First-principles data

H|Ge1Si1|F at −3% strain with 15×10¹² holes per cm² by VASP (PBE, rigid bands) -> Stark shift of the gap 35 meV